First-principles data

r2SCAN predicts that Sc3HfIn4 in Pmma has a mean Bader charge (Sc) of 1.24 e, a mean Bader charge (Hf) of 0.66 e and a mean Bader charge (In) of -1.09 e. r2SCAN predicts that LaAuZn in Pnma has a shear modulus of 21.0 GPa, a Young's modulus of 57.0 GPa, a Poisson ratio of 0.36, a density of 9.75 g/cm³, a hydrostatic bulk modulus of 61.1 GPa and a universal anisotropy index of 0.69. r2SCAN predicts that Sr2NpO5(OH) in P1 has an energy of formation of -2.71 eV per atom. r2SCAN predicts that the V-Rh compound VRh5 in Cmmm has an absorption of a small sphere in water (400 to 700 nm) of 5.9 μm²/μm³ and an absorption of a small sphere in water (700 to 1350 nm) of 1.7 μm²/μm³. r2SCAN predicts that the strontium cadmium ruthenium oxide Sr2CdRuO6 in C2/m has a net moment of 0.20 μB per atom. r2SCAN predicts that the silver iridium fluoride AgIrF6 in I-4m2 has a sizes of spin moments (with spin-orbit coupling, Ir) of 0.81 μB. r2SCAN+rVV10 gives the calcium indium antimonide Ca3InSb3 in Pnma an energy of formation of -1.00 eV per atom. r2SCAN+rVV10 gives UI2F in R3m an other spins edge below the valence band top of 2.14 eV and an other spins edge above the conduction band bottom of 0.65 eV.